Calculated properties

At the HSE06 level, Pt$_4$CoAl$_5$ (P4/mmm, #123) shows a compression modulus of 185 GPa.

At the MACE-MPA-0 (machine-learned potential) level, Ba4AsO6 (R-3c) shows a compression modulus of 63 GPa.

According to PBEsol, HfPdMn (I4mm, #107) has a compression modulus of 146 GPa.

At the PBEsol level, SrCaTi$_2$N$_4$ (P4mm, #99) shows a compression modulus of 137 GPa.

According to MACE-MPA-0 (machine-learned potential), Li$_3$AsSe$_4$ (P$\bar{4}$3m, #215) has a compression modulus of 19 GPa.

According to r²SCAN, Rb2Ag2HfSe4 (C222) has a compression modulus of 23 GPa.

At the r²SCAN level, trüstedtite (Ni$_3$Se$_4$) shows a compression modulus of 105 GPa.

According to LDA, Ca$_2$SeF$_2$ (P$\bar{3}$m1, #164) (on the lattice of Ca2SF2) has a compression modulus of 96 GPa.

At the r²SCAN level, Ca2Ir4ZnGe3 (P-4m2) shows a compression modulus of 148 GPa.

According to MACE-MPA-0 (machine-learned potential), Hf5RhCo4 (P4/mmm) has a compression modulus of 148 GPa.

At the PBEsol level, Ag6Co (R-3) shows a compression modulus of 127 GPa.

At the r²SCAN level, SrCa4Mg (P4/mmm) shows a compression modulus of 18 GPa.

According to HSE06, LiZnBN2 (I-4m2) has a compression modulus of 99 GPa.

According to MACE-MPA-0 (machine-learned potential), WCu$_7$ (Fm$\bar{3}$m, #225) has a compression modulus of 151 GPa.

According to PET-OMAD-S (machine-learned potential), Sr3Ag2Zn2As4 (P-3m1) has a compression modulus of 55 GPa.

According to r²SCAN, ZrCoNiCu (Pmmm, #47) has a compression modulus of 177 GPa.

At the PBEsol level, VPtAl (P6$_3$/mmc, #194) (on the lattice of MnPtAl) shows a compression modulus of 201 GPa.

At the SevenNet-0 (machine-learned potential) level, KAgHgS2 (P1) shows a compression modulus of 19 GPa.

According to r²SCAN, Au$_8$Cd$_3$ (C2/m, #12) has a compression modulus of 129 GPa.

According to CHGNet 0.3.0 (machine-learned potential), Pd$_3$Ag (Cmmm, #65) has a compression modulus of 134 GPa.

According to PBEsol, V$_2$PdAu (P4/mmm, #123) (on the lattice of V2PdCu) has a compression modulus of 336 GPa.

According to PBEsol, ULa$_2$O$_6$ (P$\bar{3}$m1, #164) has a compression modulus of 144 GPa.

According to HSE06, BaPbHgO$_2$Br$_2$ (Cm, #8) has a compression modulus of 29 GPa.

According to PBEsol, LiSbF$_6$ (Fm$\bar{3}$m, #225) has a compression modulus of 32 GPa.

According to r²SCAN, Na$_2$BeSnP$_2$ (P3m1, #156) has a compression modulus of 43 GPa.

According to PET-OMat-S (machine-learned potential), RbBaCl$_3$ (R$\bar{3}$, #148) has a compression modulus of 14 GPa.

According to PET-OMat-S (machine-learned potential), Al$_2$SbAs (R$\bar{3}$m, #166) has a compression modulus of 53 GPa.

According to PBEsol, FeIr$_8$ (I4/mmm, #139) has a compression modulus of 355 GPa.

According to EAM (force field), Ni$_7$Pd$_2$ (P$\bar{6}$2m, #189) has a compression modulus of 137 GPa.

According to MACE-MPA-0 (machine-learned potential), SrAl$_2$PtO$_6$ (R$\bar{3}$, #148) has a compression modulus of 113 GPa.

According to rVV10, FePt$_2$Co (Pmmm, #47) has a compression modulus of 200 GPa.

At the MACE-MPA-0 (machine-learned potential) level, Ge$_7$C (P$\bar{4}$3m, #215) shows a compression modulus of 78 GPa.